DFT results

When an Na atom dissolved interstitially in amorphous AlN (charge +1, mean over cells' lowest sites) is calculated with r2SCAN (remark: this method missed its lab check; a learned potential made the glass), the first-neighbour distance of the Na atom is 2.34 Å.
We ran r2SCAN on an Na atom dissolved interstitially in amorphous Al2O3 (charge +1, mean over cells' lowest sites) (remark: this method missed its lab check; a learned potential made the glass) and found that its first-neighbour distance of the Na atom is 2.25 Å.